ordered In$_{0.25}$Ga$_{0.75}$As$_{0.75}$Sb$_{0.25}$ (space group R3m, no. 160), Va$_{Sb}^{0}$, 32-atom host supercell, chemical potentials taken from the elemental phases by r2SCAN+D3(BJ)-ATM -> formation energy 0.86 eV
intermetallic Au$_4$AgZn$_2$Al (space group R-3m, no. 166), Au$_{Ag}^{0}$, 32-atom host supercell, chemical potentials taken from the elemental phases by DFT-r2SCAN -> formation energy 0.10 eV
NbWS$_2$Se$_2$ (space group P3m1, no. 156), Va$_{Nb}^{0}$ (next to 6 Se), 48-atom host supercell, chemical potentials taken from the elemental phases by DFT (LDA) (remark: doubtful: it includes the strain energy of another functional's geometry) -> formation energy 4.17 eV
intermetallic SrCa$_2$YPd (space group P4/mmm, no. 123), Sr$_{i}^{0}$, 30-atom host supercell, chemical potentials taken from the elemental phases by WC (remark: doubtful: it includes the strain energy of another functional's geometry) -> formation energy -0.13 eV
Pb2CdS3 (space group P-3m1), neutral Cd vacancy, 24-atom cell, from the pure elements by DFT-r2SCAN -> formation energy 2.62 eV
Ga$_6$N$_5$P (space group R3, no. 146), Va$_{Ga}^{0}$ (site 3 of 4), 24-atom host supercell, chemical potentials taken from the elemental phases by DFT-PBEsol -> formation energy 3.82 eV
CdZnSe2 (space group I-42d), neutral Se interstitial, 32-atom cell, from the pure elements by SevenNet-0 (machine-learned potential) -> formation energy 1.45 eV
Ag14GaGe (space group Amm2), neutral O interstitial, 32-atom cell, from the pure elements by SevenNet-0 (machine-learned potential) -> formation energy -0.89 eV
lithium copper aluminum selenide LiCuAl$_2$Se$_4$ (space group I-4, no. 82), Va$_{Li}^{0}$, 64-atom host supercell, chemical potentials taken from the elemental phases by DFT-r2SCAN -> formation energy 2.86 eV
intermetallic AuAg$_4$Al (space group Cmmm, no. 65), Va$_{Ag}^{0}$ (site 1 of 2), 36-atom host supercell, chemical potentials taken from the elemental phases by r2SCAN+D4+SOC (remark: doubtful: it includes the strain energy of another functional's geometry) -> formation energy 0.86 eV
magnesium cadmium mercury telluride MgCd$_4$HgTe$_6$ (space group Cm, no. 8), Va$_{Cd}^{0}$ (site 3 of 4), 36-atom host supercell, chemical potentials taken from the elemental phases by r2SCAN+D3(BJ)-ATM (remark: doubtful: it includes the strain energy of another functional's geometry) -> formation energy 3.07 eV
intermetallic La$_3$RhPt$_2$In$_3$ (space group P31m, no. 157), In$_{i}^{0}$, 27-atom host supercell, chemical potentials taken from the elemental phases by vdW-DF2 (remark: doubtful: it includes the strain energy of another functional's geometry) -> formation energy 5.02 eV